Calculated properties

elementary step CNH<sub>2</sub>* + * → CNH* + H* on tetragonal WSi<sub>2</sub>(112) with Si termination | r2SCAN+rVV10//rev-vdW-DF2 (remark: not checked against measurements; the surface itself rearranges) | energy change of the surface reaction, each species adsorbed on its own: -0.36 eV
splitting of adsorbed SiBrCl into adsorbed SiCl and one bromine adatom on the silicon-terminated (10-11) plane of hexagonal MoSi<sub>2</sub> | RPBE//rev-vdW-DF2 (remark: not checked against measurements; the surface itself rearranges) | energy change of the surface reaction, each species adsorbed on its own: -0.45 eV
bare TiSi<sub>2</sub> (C54) (001), reaction MoCl5 → MoCl4* + Cl* at a full inhibitor layer of (dimethylamino)trimethylsilane (bound by SiMe3(NMe2) → SiC3H9* + C2H6N*; 1.3 per nm²), 1.57 nm² supercell | rev-vdW-DF2//r2SCAN+rVV10 (remark: not checked against measurements; other bonds change too; the slab has a lower form) | reaction energy from the separated reactants to the adsorbed products: -5.84 eV
reaction Ti(CH3)2Cp2* → Ti(CH3)2(Cp)* + (Cp)* on Al-terminated Al3Ti(110) | rev-vdW-DF2 (remark: this method puts whole depositions too far uphill) | energy change of the surface reaction, each species adsorbed on its own: -0.41 eV
amorphous Si<sub>3</sub>N<sub>4</sub> with NH<sub>2</sub> and NH surface densities of 4.3 and 4.3 nm⁻², etch step (*N)2SiF2 + H2O(g) → (*N)SiF2(OH) + *NH (H2O breaking the Si-N back bond; once the site has reacted with 1 HF), reacting Si: initial d(Si-F) = 1.59, 1.60 Å, d(Si-N) = 1.72, 1.73 Å, 1.72 Å bond broken, 1.16 nm² supercell | RPBE//r2SCAN+rVV10 (remark: not checked against measurements; its edge-sharing tetrahedra may be unusually reactive; one patch of a glass that a learned potential made; one site of one small amorphous model; the surface is metastable, as it has a lower form) | E<sub>rxn</sub> (product minus isolated reactants): 0.06 eV
the reaction CH3CH2CH3* → CH3CH2CH2* + H* on Al/Ir-terminated IrAl(110) | optB88-vdW//rev-vdW-DF2 (remark: not checked against measurements) | energy change of the surface reaction, each species adsorbed on its own: 0.04 eV
the reaction Hf(NH)Cl* → HfNCl* + H* on Hf/N-terminated HfN(100) | optB88-vdW//rev-vdW-DF2 (remark: this method puts whole depositions too far uphill; the program warned about an electronic state) | energy change of the surface reaction, each species adsorbed on its own: 0.36 eV
*OCHCHCO → *OCCHCO + *H over Co(0001) | rev-vdW-DF2 (remark: not checked against measurements) | energy change of the surface reaction, each species adsorbed on its own: -0.25 eV
reaction Ir(chd)* + O* → Ir(cyclo[CH2CHCHCHCHCH])* + OH* on Ir(211), chd: 1,3-cyclohexadiene | RPBE//rev-vdW-DF2 (remark: this method puts whole depositions too far uphill) | energy change of the surface reaction, each species adsorbed on its own: -0.21 eV
reaction of adsorbed Si<sub>3</sub>H<sub>8</sub> with adsorbed F to form adsorbed SiH<sub>3</sub>SiH<sub>2</sub>SiH<sub>2</sub> and adsorbed HF on the Si-terminated (110) facet of Mo<sub>3</sub>Si | RPBE//rev-vdW-DF2 (remark: not checked against measurements; an adsorbate has partly split) | energy change of the surface reaction, each species adsorbed on its own: 0.88 eV
OH-terminated amorphous Al<sub>2</sub>O<sub>3</sub> (7.2 OH nm⁻²), reaction [C4H4N]* + MoO2Cl2 → Cl* + [C4H4N]MoO2Cl at a full inhibitor layer of pyrrole (bound by pyrrole + OH* → C4H4N* + H2O; 2.7 per nm²), less one molecule per cell,, 1.11 nm² supercell | HSE06-D3(BJ)//r2SCAN+rVV10 (remark: not checked against measurements; one patch of a glass that a learned potential made; the slab has a lower form) | reaction energy from the separated reactants to the adsorbed products: 0.08 eV | reaction energy from the separated reactants to the separated products: 0.44 eV
hydrogenated a-SiC containing 42 atom % H (Si<sub>40</sub>C<sub>44</sub>H<sub>60</sub> supercell), reaction Si-C + H2O → Si-OH + H-C of one molecule with one Si-C bond, at one 1.91 Å bond picked for a low product, with the attacked Si bonded to 1 H and 3 C, and the leaving C to 1 H and 3 Si at angles of 101°, 103° and 131° to the bond | rev-vdW-DF2 on r2SCAN+rVV10 geometries (remark: the same calculation in r2SCAN+rVV10 missed its lab check on reaction energies; the glass is a bond-switching model) | net reaction energy E<sub>rxn</sub> (reference: molecule in vacuum and empty glass matrix, negative values favorable): -1.47 eV